First-principles data

Crystal	Case	Method	Remark	log10[uptake rate on Mo(110) / uptake rate on AlN] at 150 °C	log10[uptake rate on Mo(110) / uptake rate on AlN] at 250 °C	log10[uptake rate on Mo(110) / uptake rate on AlN] at 350 °C
bare Mo(110) versus AlN(0001), with NH2 on three in four of the top Al atoms and NH3 on the rest	initial uptake of tetrakis(dimethylamido)molybdenum with no inhibitor, precursor at 10 Pa	transition-state theory on r2SCAN+rVV10 (no better than guessing on published processes)	this method missed its lab check on sticking probabilities; first steps on ideal surfaces, not a film's selectivity; this approach missed its lab check on selectivity; uptake on AlN may be too low; uptake on Mo(110) may be too high	20.3	18.0	16.5